Simulation summary

β-silicon nitride (P6₃/m, #176), Al_Si-Al_Si associate, charge -1, spin 1/2, about Cs symmetry, nucleus: Si with 4 N at 1.69 to 1.75 Å, 4.32 Å from the atom with the most spin, mean of 2 alike; PBEsol on HSE06 geometries (remark: the isotropic part lacks core polarization); isotropic ²⁹Si hyperfine coupling a 1.26 MHz; axial ²⁹Si hyperfine coupling b (A∥ = a + 2b) -0.12 MHz
4H-SiC (P63mc), S on C's site next to interstitial O, 4H polytype, charge +1, spin 1/2, on the quasi-cubic site of C, about C1 symmetry, nucleus: Si with 4 C at 1.81 to 1.89 Å, 1.81 Å from the atom with the most spin; r2SCAN on HSE06 geometries (remark: this charge is never the stable one; the isotropic part lacks core polarization); isotropic ²⁹Si hyperfine coupling a 30.8 MHz; axial ²⁹Si hyperfine coupling b (A∥ = a + 2b) -1.13 MHz
diamond cubic Si (Fd-3m), Au on Si's site next to In on Si's site, charge +1, spin 1/2, about Cs symmetry, nucleus: Si with 4 Si at 2.35 to 2.36 Å, 3.73 Å from the atom with the most spin, mean of 2 alike; r2SCAN on HSE06 geometries (remark: the isotropic part lacks core polarization); isotropic ²⁹Si hyperfine coupling a -15.1 MHz; axial ²⁹Si hyperfine coupling b (A∥ = a + 2b) -3.96 MHz
C (Fd-3m), Mg on C's site next to Si on C's site, charge +1, spin 1/2, about Cs symmetry, nucleus: Si with 3 C at 1.82 Å and 1 Mg at 2.23 Å, part of the defect, 2.38 Å from the atom with the most spin; HSE06 (remark: probably depends on the cell's size; the isotropic part lacks core polarization); isotropic ²⁹Si hyperfine coupling a 47.4 MHz; axial ²⁹Si hyperfine coupling b (A∥ = a + 2b) 2.20 MHz